formula; space group; system; functional; remark; result
Sc6AsS5; C2/m; (0 1 0) surface, 16.5 Å thin film; BEEF-vdW; doubtful: it includes the strain energy of another functional's geometry; surface energy 1.02 J/m²
C40 CrSi2; P6222; Cu substituting for Si, 1 in 18; MACE-MPA-0 (machine-learned potential); -; substitution energy E_sub 0.88 eV